- amorphous InGaZnO4, O atom (bonded to 2 In, 1 Ga and 1 Zn; 2.99 Å from the defect) at an O vacancy holding two H (charge +2; as one H on metal and a hydroxyl; the missing O was bonded to 3 In and 1 Zn; nearest metals Zn at 1.7 Å, In at 2.2 Å, In at 2.3 Å, In at 2.5 Å and Zn at 3.0 Å): LAK on r2SCAN geometries (remark: such values missed their lab check; a learned potential made the glass) quadrupole coupling C_Q of ¹⁷O 2.88 MHz